Calculated properties

Crystal & Space group & Method & Permittivity at 633 nm (ε1) & Permittivity at 633 nm (ε2) \\
\hline
CuPd$_{2}$Sc & Fm$\bar{3}$m & r2SCAN & 3.1 & 12 \\
GaV$_{2}$Nb & P4/mmm & r2SCAN & 11 & 30 \\
Pt$_{2}$NiY$_{2}$ & Immm & r2SCAN & -2.8 & 21 \\
PtPd$_{2}$Ni & P4/mmm & r2SCAN & -19 & 22 \\
CuAgZnGa & P4mm & r2SCAN & -22 & 25 \\
Sc$_{6}$As$_{2}$PS$_{3}$ & C2/m & r2SCAN & 5.1 & 4.8 \\
Y$_{8}$GeP$_{3}$Te$_{3}$ & R$\bar{3}$m & r2SCAN+rVV10 & 6.0 & 6.4 \\
In$_{5}$Ba & Cmmm & r2SCAN & -25 & 21 \\
ZnY$_{4}$Se$_{2}$S & P2/m & r2SCAN & -1.2 & 8.7 \\
AmNaO$_{2}$ & I4$_{1}$/amd & r2SCAN & 2.0 & 0.08 \\
ordered TiSe$_{0.5}$S$_{1.5}$ & Pm & r2SCAN+rVV10 & 3.1 & 18 \\
Zn$_{8}$Ni$_{4}$Y & I4/mmm & r2SCAN & -2.4 & 17 \\
NiCa$_{2}$SrBa & P4/mmm & r2SCAN & -3.9 & 9.4 \\
InAuPd$_{3}$ & Cmcm & r2SCAN & -6.9 & 17 \\
BaIrGe & P213 & r2SCAN & 7.4 & 17 \\
AlIr$_{2}$YB & Cmcm & r2SCAN & 1.9 & 16 \\